Computed values

CuNi3O4 (space group Fmmm)
functional: DFT (LDA)
remark: doubtful: it includes the strain energy of another functional's geometry
mixing energy relative to CuO and NiO in the P42/mmc structure: 3.316 meV/atom